DFT results

Q: What does PBEsol on HSE06 geometries give for the (Mg$_\text{Si}$ + V$_\text{Si}$) complex in 4H-SiC (4H polytype, charge +1, spin 3/2, on the quasi-cubic site of Si and the quasi-cubic site of Si, about C1 symmetry, nucleus: C with 3 Si at 1.85 to 1.87 Å and 1 Mg at 2.20 Å, 3.06 Å from the atom with the most spin) (remark: a state with opposed spins is lower; the ground state is unsure)?
A: The carbon-13 contact hyperfine coupling is 12.3 MHz, the ¹³C anisotropic hyperfine parameter b (A∥ = a + 2b) is 11.8 MHz and the integrated spin magnetization in the atom's Voronoi volume is 0.397 electrons.